ZrSnO4 (zirconium tin oxide) (C2/c), (001) face, 3.8 Å film by HISS (remark: doubtful: it includes the strain energy of another functional's geometry) → surface formation energy 1.1 J/m²
BaMgAg (Pnma), (001) surface, 17.9 Å film by r²SCAN+SOC (remark: doubtful: it includes the strain energy of another functional's geometry) → surface formation energy 0.6 J/m²
intermetallic Sc3RhGa2 (110) (P4/mmm), 4.6 Å film by DFT (PBEsol) → surface formation energy 1.5 J/m²
intermetallic Ti2RuAl3 (10-10) (P63/mmc), 4.4 Å film by vdW-DF3-opt2 (remark: doubtful: it includes the strain energy of another functional's geometry) → surface formation energy 1.8 J/m²